Computed values

MEAM (force field) gives Fe₂Co₃Ni₃ (space group #115) a second-order elastic constant C44 of 100.2 GPa.